We ran r²SCAN+D4 on Cl at the Se position (ClSe) in Al2CdS3Se (P1, No. 1) (1-in-5 replacement) (remark: doubtful: it includes the strain energy of another functional's geometry) and found that its substitution energy is 1.32 eV.
We ran LDA on B at the Al position (BAl) (site 1 of 3) in Al5GaN5P (R3, No. 146) (1-in-10 replacement) (remark: doubtful: it includes the strain energy of another functional's geometry) and found that its substitution energy is 1.64 eV.
We ran rVV10 on Te substituting for Se (site 1 of 3) in TaW3S2Se6 (Pmm2) (1 in 12) and found that its substitution energy is 0.79 eV.
We ran HSE06 on Si substituting for C in TiNb2C2 (C2/c) (1 in 12) (remark: doubtful: it includes the strain energy of another functional's geometry) and found that its substitution energy is 3.48 eV.